Calculated properties

According to r2SCAN+rVV10, the reaction O-ZnEt* → O-ZnH* + CH2=CH2 (β-hydride elimination; following O-H* + ZnEt2 → O-ZnEt* + C2H6; the grafted Zn is bonded to one O and one OH of the surface) on hexagonal wurtzite ZnO(0001) surface hydroxylated with 5.6 bridge-bonded OH per nm² (1.08 nm² slab cell) (remark: the polar slab has an unscreened field) has a QTAIM (Bader) charge of the reacting Zn atom at the transition state of 1.15 e and a QTAIM (Bader) charge of the reacting H atom at the transition state of -0.30 e.